Task: estimate the r2SCAN ΔSCF on r2SCAN+rVV10 geometries result for a surface Zr atom (bonded to 6 O, and to O of the adsorbate; 1.4 Å below the adsorbate-free surface's top heavy atom) beside reacted SiMe3(OMe) (split into C3H9Si (on O) and CH3O (on Zr)) on clean monoclinic ZrO2(-111) slab (coverage = 0.75/nm2) (remark: its lab check passed, but had no case like this; other products may be lower; less sure for a transition metal in a compound).
Answer: Zr 3d5/2 chemical shift referenced to the substrate's own Zr 3d5/2 line 0.02 eV, initial-state contribution to the Zr 3d5/2 core-level shift relative to the substrate peak -0.04 eV and final-state term of ΔEB(Zr 3d5/2) relative to the substrate peak 0.06 eV